r²SCAN run on tetragonal Fe15GaGe4 (P4/mmm) finished: m(Ga) = -0.17 Bohr magnetons